Q: What does PBE give for Zr2NP (R-3m, No. 166)?
A: The enthalpy of formation is -1.5 eV atom⁻¹.

Task: estimate the LDA result for InGaNAs (P3m1).
Answer: bulk modulus 96 GPa

Task: estimate the WC result for WRuO4 (Cmmm, No. 65) (under 8 GPa pressure).
Answer: density of electronic states g(E) within roughly 0.2 eV on either side of the Fermi level 0.428 states/eV per atom

Task: estimate the PBE result for SmMn9Sn4 (I4/mcm).
Answer: enthalpy of formation 0.1 eV atom⁻¹